First-principles data

crystal, symmetry, case, theory, remark, result, experiment
Al4N3P, #215, external pressure of 8 GPa, AK13, -, computed bandgap 0.3 eV, -
Al3Sc2YN6, #156, -, r2SCAN meta-GGA, -, a 3.080 Å; unit-cell edge length c 15.13 Å; ρ_calc 4.595 g/cm3; average nearest-neighbor distance ⟨dNN⟩ 2.161 Å, -
Ru2PtTi, #123, -, DFT (PBEsol), -, formation enthalpy -0.5 eV/atom, -
GaAlCdSe3Te, #1, -, r2SCAN+D3(BJ)-ATM, doubtful: it includes the strain energy of another functional's geometry, enthalpy of mixing ΔH_mix from the P1 end members CdGa2Se3Te and CdAl2Se3Te 2.377 meV atom⁻¹, -
Pd2TiMg, #225, -, HSE06 hybrid DFT, -, formation enthalpy -0.7 eV/atom, -
Rh3Zn, #139, -, r2SCAN+rVV10, -, mean atomic volume 14 Å^3/atom, -
Al4In2N3As3, #156, -, DFT (PBEsol), -, density of states within about 0.4 eV of the Fermi energy 0.081 states/eV per atom; Voigt–Reuss–Hill shear modulus 36.26 GPa; VRH Young's modulus 96.54 GPa; elastic constant C11 139.5 GPa; elastic constant C12 76.61 GPa; elastic constant C13 60.95 GPa, -
SnO, #29, external pressure of 4 GPa, HISS, doubtful: the cell's symmetry or starting geometry may have kept it from a lower structure, computed bandgap 2.2 eV, "SnO (P4/nmm) at ambient pressure: band gap 0.7 eV (indirect, approximate)"
Zn2GeSiN4, I-42m, -, DFT (PBEsol), -, direction-averaged hole mass mh (harmonic mean) 1.224 m_0; Voigt–Reuss–Hill shear modulus 107.3 GPa; VRH Young's modulus 273.1 GPa; elastic constant C11 284.5 GPa; elastic constant C12 169.0 GPa, -
Ga3BP4, P-4m2, -, r2SCAN meta-GGA, -, mean atomic volume 18 Å^3/atom, -
Sn2SiGeO8, #119, -, r2SCAN meta-GGA, -, computed bandgap 2.5 eV, -
MnPb, P213, -, DFT (PBEsol), -, min. optical phonon freq. at Γ (imag. as negative) 42.39 cm-1, -
SnHfLaNaO6, #146, -, DFT (PBEsol), -, me* 0.59 m_0, -
TaGaSrO5, #15, -, r2SCAN+D3(BJ), -, mean atomic volume 14 Å^3/atom, -
BCl, P42/nmc, at 0.5 GPa, r2SCAN+D3(BJ), -, min. optical phonon freq. at Γ (imag. as negative) 33.62 cm-1, -
LaKSe2, #166, using the KSmSe2 cell parameters, DFT (PBEsol), -, min. optical phonon freq. at Γ (imag. as negative) 104.9 cm-1, -
In2Mg2ScBa, #164, -, PET-OMat-S (machine-learned potential), -, formation enthalpy -0.3 eV/atom, -
Ge4PbC3, #156, -, GFN1-xTB (tight binding), -, elastic constant C33 251.6 GPa; elastic constant C44 32.94 GPa; Poisson's ratio (Hill) 0.317; longitudinal wave speed cL in a polycrystal 4.904 km s⁻¹; polycrystalline shear wave velocity 2.538 km s⁻¹; θD from elastic constants 329.9 K, -
Ru3Ni, #12, -, HSE06 hybrid DFT, -, polycrystalline shear wave velocity 3.856 km s⁻¹; θD from elastic constants 547.8 K, -
Zn5Ca3S5Se3, #156, -, HSE06 hybrid DFT, -, computed minimum direct band gap 2.275 eV, -
In2TeSe, #160, -, PBEsol+D3, -, incompressibility 32 GPa, -
Pb2Ba2SbSe2Br, #139, -, HISS, doubtful: the cell and its end members may not have kept one structure, enthalpy of mixing ΔH_mix from the I4/mmm end members Ba4SbSe2Br and Pb4SbSe2Br 16.39 meV atom⁻¹, -
RuO2, #136, "(110) biaxial strain, ε = -1.5%", GFN1-xTB (tight binding), without LO-TO splitting, highest phonon wavenumber at q = 0 (without LO–TO splitting) 567 cm-1, "unstrained RuO2 (rutile, P42/mnm): highest zone-centre phonon 716 cm⁻¹ (single crystal, B2g, highest of Raman-active modes only, Raman scattering)"
Sr3PbS4, #123, -, DFT (PBEsol), -, formation enthalpy -1.8 eV/atom, -